Calculated properties

one Ag adatom on the Cu(110) surface biaxially compressed by 1.5% was studied in RPBE (remark: the same calculation in r2SCAN+rVV10 missed its lab check on metal adatoms), where its adatom binding energy relative to the free atom (negative = bound) equals -2.051 eV.
a lone Zr ad-atom directly on MgO(100), with no layer in between was studied in GGA-PBEsol (remark: the same calculation in r2SCAN+rVV10 missed its lab check on metal adatoms; functionals disagree on its spin), where its adatom binding energy relative to the free atom (negative = bound) equals -2.246 eV.
a single Ni adatom on monolayer h-BN under 3% of biaxial tension was studied in r²SCAN+rVV10 (remark: this method missed its lab check on metal adatoms), where its adatom binding energy relative to the free atom (negative = bound) equals -0.878 eV.
a single Cr adatom on Pd(111) was studied in r²SCAN+rVV10 (remark: this method missed its lab check on metal adatoms; the slab's magnetism may be an artefact), where its adatom binding energy relative to the free atom (negative = bound) equals -3.113 eV.
an Au monomer on Ru(10-10) was studied in GGA-PBEsol (remark: the same calculation in r2SCAN+rVV10 missed its lab check on metal adatoms), where its adatom binding energy relative to the free atom (negative = bound) equals -3.989 eV.
Within r²SCAN+rVV10, an Ag monomer on Pt(100) (remark: this method missed its lab check on metal adatoms) is found to have an adatom binding energy relative to the free atom (negative = bound) of -3.541 eV.
a Pt monomer on Nb(110) was studied in RPBE (remark: the same calculation in r2SCAN+rVV10 missed its lab check on metal adatoms), where its adatom binding energy relative to the free atom (negative = bound) equals -6.083 eV.
Within RPBE, a Fe monomer on Au(111) (remark: the same calculation in r2SCAN+rVV10 missed its lab check on metal adatoms) is found to have an adatom binding energy relative to the free atom (negative = bound) of -2.430 eV.
a Na monomer on Mo(100) was studied in r²SCAN+rVV10 (remark: this method missed its lab check on metal adatoms; the slab's magnetism may be an artefact), where its adatom binding energy relative to the free atom (negative = bound) equals -2.018 eV.
Within r²SCAN+rVV10, Ru adatom on monolayer WSe2, biaxial tensile strain ε = 3%, single-adatom limit (remark: this method missed its lab check on metal adatoms) is found to have an adatom binding energy relative to the free atom (negative = bound) of -2.379 eV.
Within r²SCAN+rVV10, a single Ge adatom on bare α-quartz SiO2(0001), closed by siloxane bridges (remark: not checked against measurements) is found to have an adatom binding energy relative to the free atom (negative = bound) of -0.382 eV.
one Co adatom on the Ti(0001) surface biaxially compressed by 3% was studied in r²SCAN+rVV10 (remark: this method missed its lab check on metal adatoms; probably depends on the cell's size; functionals disagree on its spin; the clean slab's structure differs between functionals), where its adatom binding energy relative to the free atom (negative = bound) equals -4.313 eV.
a single Y adatom on monolayer 1T-SnS2 was studied in GGA-PBEsol (remark: the same calculation in r2SCAN+rVV10 missed its lab check on metal adatoms), where its adatom binding energy relative to the free atom (negative = bound) equals -6.363 eV.
Within rev-vdW-DF2, a single Sn adatom on θ-TaN(0001), with a full layer of NH in the places of the next N (remark: the same calculation in r2SCAN+rVV10 missed its lab check on metal adatoms; an idealized termination) is found to have an adatom binding energy relative to the free atom (negative = bound) of -2.625 eV.
Within GGA-PBEsol, one tungsten adatom on a 1×1 commensurate titanium overlayer two atomic layers thick on Ta(110) (remark: the same calculation in r2SCAN+rVV10 missed its lab check on metal adatoms; the added element's arrangement is assumed) is found to have an adatom binding energy relative to the free atom (negative = bound) of -6.664 eV.
a B monomer on Rh(110) was studied in RPBE (remark: not checked against measurements), where its adatom binding energy relative to the free atom (negative = bound) equals -6.576 eV.